formula	case	theory	remark	result
short-circuited WN(0001)/Al0.86B0.14N(0001)/WN(0001) capacitor with a wurtzite film and W-terminated electrodes	8 cation planes thick, ordered alloy with zigzag chains of the rarer cation, NiAs-type WN strained to fit the film, single domain, planes counted from the interface that the polarization points away from	r²SCAN+rVV10	not checked against measurements; the electrode is strained by up to 5.5%; an interface reacted	density of states at the Fermi level in cation plane 7 0.0048 per eV per cation; density of states at the Fermi level in cation plane 8 0.022 per eV per cation
capacitor at V = 0 (film: wurtzite Al0.67Sc0.33N (0001), both electrodes: TiN (111) with Ti termination)	8 cation planes thick, ordered alloy with zigzag chains of the rarer cation, rock-salt TiN strained to fit the film, abrupt single-domain model, with 1/3 N removed and 1/3 O added for each outermost cation at its top interface, polarized toward the top interface, planes counted from the interface that the polarization points away from	r²SCAN+rVV10	not checked against measurements; the electrode is strained by up to 5.6%	density of states at the Fermi level in cation plane 7 0.0025 per eV per cation; density of states at the Fermi level in cation plane 8 0.018 per eV per cation
a shorted capacitor of polar (Pca21) Hf0.5Zr0.5O2 (001) between Ti-ended TiN(111) electrodes	8 cation planes thick, ordered alloy, rock-salt TiN strained to fit the film, abrupt single-domain model, polarization counted from cubic fluorite, polarized from bottom to top, with one added H atom between cation planes 3 and 4 from the bottom, one per 79 Å², neutral cell, planes counted from the interface that the polarization points away from	r²SCAN+rVV10	not checked against measurements; the film became distorted at an interface	density of states at the Fermi level in cation plane 7 0.094 per eV per cation; density of states at the Fermi level in cation plane 8 0.35 per eV per cation
P4mm PbTiO3(001) ferroelectric capacitor with RuO2-terminated SrRuO3(001) top and bottom electrodes in short circuit	17 cation monolayers, PbO terminal planes, cubic perovskite SrRuO3 electrodes strained in-plane to the film, atomically sharp single-domain model, top-interface terminal cations all replaced by Ca, polarization directed toward the top interface, plane numbering from the opposite (bottom) interface	r²SCAN+rVV10	not checked against measurements	density of states at the Fermi level in cation plane 7 9.1e-07 per eV per cation; density of states at the Fermi level in cation plane 8 8.9e-07 per eV per cation; density of states at the Fermi level in cation plane 9 8.4e-08 per eV per cation; density of states at the Fermi level in cation plane 10 2.2e-06 per eV per cation; density of states at the Fermi level in cation plane 11 6.7e-07 per eV per cation; density of states at the Fermi level in cation plane 12 4.3e-05 per eV per cation